Computed values

| crystal | symmetry | functional | maximum local moment m_max [μ_B] | magnetization [T] | energy of the lowest non-ferromagnetic order relative to the ferromagnetic state [meV per magnetic atom] |
|---|---|---|---|---|---|
| V16OSe15 | Fmm2 | r2SCAN | 2.36 | 0.00 | -249 |